Simulation summary

reaction Ni(tmeda)Cl2* → Ni(CH3N(CH3)CH2CHN(CH3)CH3)Cl2* + H* on Al/Ni-terminated NiAl(110) precovered with 12.2 Al per nm², 1.64 nm² cell, tmeda: tetramethylethylenediamine | r²SCAN+rVV10//rev-vdW-DF2 (remark: the same calculation in rev-vdW-DF2 missed its lab check on clean surfaces' barriers; the surface itself rearranges; only an estimate, as no saddle converged; may be bound too weakly, as this method favours another spin; it binds differently on the clean surface) | transition-state energy relative to that on the clean surface, both referenced to the gas phase -1.29 eV
the reaction MoCl2* → MoCl* + Cl* on Mo(110) precovered with 5.3 C per nm², 1.12 nm² cell | optB88-vdW//rev-vdW-DF2 (remark: the same calculation in rev-vdW-DF2 missed its lab check on clean surfaces' barriers; the layer has a lower arrangement that the search missed; the layer rearranges into a higher form than its reference, and a lower one may exist) | transition-state energy relative to that on the clean surface, both referenced to the gas phase -0.34 eV
MoOCl4(ads) → MoCl4(ads) + O(ads) on tetragonal MoSi2(112) (Si termination, O precoverage 12.1 nm⁻²), supercell area of 1.24 nm² | optB88-vdW//rev-vdW-DF2 (remark: the same calculation in rev-vdW-DF2 missed its lab check on clean surfaces' barriers; the layer has a lower arrangement that the search missed; the barrier may be too high, as the path starts above the reactants' lowest state; the surface itself rearranges; may include a further rebuilding of the surface; it binds differently on the clean surface; the clean surface's value is doubtful) | transition-state energy relative to that on the clean surface, both referenced to the gas phase 3.38 eV
reaction Rh(acac)(cod)* → Rh(cyclo[CH2CH2CHCHCH2CHCHCH])(acac)* + H* on Rh(111) precovered with 2.5 CH3 per nm², 1.57 nm² cell, acac: acetylacetonate, cod: 1,5-cyclooctadiene | rev-vdW-DF2 (remark: this method missed its lab check on clean surfaces' barriers; the search may have missed a lower arrangement of the layer) | transition-state energy relative to that on the clean surface, both referenced to the gas phase 0.32 eV
reaction TiBr4* → TiBr3* + Br* on Si-terminated C54-TiSi2(111) precovered with 8.8 Br per nm², supercell area of 1.36 nm² | RPBE//rev-vdW-DF2 (remark: the layer has a lower arrangement that the search missed; the barrier may be too high, as the path starts above the reactants' lowest state; the surface itself rearranges; the layer rearranges into a higher form than its reference, and a lower one may exist; the search may have missed a lower arrangement of the layer; may include a further rebuilding of the surface; the layer is metastable; DFT didn't follow the whole path; it binds differently on the clean surface) | transition-state energy relative to that on the clean surface, both referenced to the gas phase 3.43 eV
the reaction RuCp2* → Ru(cyclo[CCHCHCHCH])(Cp)* + H* on Al-terminated RuAl(100) precovered with 22.3 Ru per nm², 1.61 nm² cell | rev-vdW-DF2 (remark: this method missed its lab check on clean surfaces' barriers; the barrier may be far too high, as the path may not begin at the reactant's lowest pose; the program warned about an electronic state; the search may have missed a lower arrangement of the layer; it binds differently on the clean surface) | transition-state energy relative to that on the clean surface, both referenced to the gas phase -4.96 eV
the reaction Cu(acac)2* → Cu(acac)* + acac* on Al-terminated θ-CuAl2(001) precovered with 21.9 Cu per nm², 1.83 nm² cell, acac: acetylacetonate | RPBE//rev-vdW-DF2 (remark: the barrier may be far too high, as the path may not begin at the reactant's lowest pose; the surface itself rearranges; counts from the reactant's rearranged layer; the layer is metastable; the clean surface's value is doubtful; it binds differently on the clean surface; the top lies below the separated reactants or products) | transition-state energy relative to that on the clean surface, both referenced to the gas phase 1.03 eV
reaction Ru(PhEt)(chd)* + O* → Ru(cyclo[C(CHCH3)CHCHCHCHCH])(chd)* + OH* on Ru(0001) precovered with 5.0 O per nm², 1.59 nm² cell, PhEt: ethylbenzene, chd: 1,3-cyclohexadiene | rev-vdW-DF2 (remark: this method missed its lab check on clean surfaces' barriers; the clean surface's cell may differ in width) | transition-state energy relative to that on the clean surface, both referenced to the gas phase 0.77 eV
reaction SiH3N(CH3)2* → SiH2N(CH3)2* + H* on Ni-terminated δ-Ni2Si(100) (axes b < a < c) precovered with 1.3 iPr-amd per nm², 1.57 nm² cell, iPr-amd: N,N'-diisopropylacetamidinate | rev-vdW-DF2 (remark: this method missed its lab check on clean surfaces' barriers; the layer rearranges into a higher form than its reference, and a lower one may exist; the clean surface's cell may differ in width) | transition-state energy relative to that on the clean surface, both referenced to the gas phase 0.63 eV
reaction Ni(iPr-amd)2* → Ni(CH3CH(CH3)NC(CH2)NCH(CH3)CH3)(iPr-amd)* + H* on Ni/Si-terminated NiSi(111) precovered with 2.6 H per nm², 1.54 nm² cell, iPr-amd: N,N'-diisopropylacetamidinate | RPBE//rev-vdW-DF2 (remark: the layer rearranges into a higher form than its reference, and a lower one may exist; it binds differently on the clean surface) | transition-state energy relative to that on the clean surface, both referenced to the gas phase 0.47 eV
reaction H2* → 2 H* on Al/Sc-terminated Al3Sc(111) precovered with 13.8 N per nm², supercell area of 1.16 nm² | rev-vdW-DF2 (remark: this method missed its lab check on clean surfaces' barriers; the surface itself rearranges; counts from the reactant's rearranged layer; the layer is metastable; it binds differently on the clean surface) | transition-state energy relative to that on the clean surface, both referenced to the gas phase 0.47 eV
reaction CoCl* + H* → Co* + HCl* on Si-terminated CoSi2(111) precovered with 8.1 Cl per nm², supercell area of 1.12 nm² | RPBE//rev-vdW-DF2 (remark: the layer rearranges into a higher form than its reference, and a lower one may exist; only an estimate, as no saddle converged) | transition-state energy relative to that on the clean surface, both referenced to the gas phase 3.03 eV
reaction Ir(EtCp)(cod)* → Ir(cyclo[C(CHCH3)CHCHCHCH])(cod)* + H* on Ir(111) precovered with 1.2 (EtCp) per nm², 1.61 nm² cell, cod: 1,5-cyclooctadiene | RPBE//rev-vdW-DF2 (remark: the barrier may be too high, as the path starts above the reactants' lowest state; it binds differently on the clean surface) | transition-state energy relative to that on the clean surface, both referenced to the gas phase 0.61 eV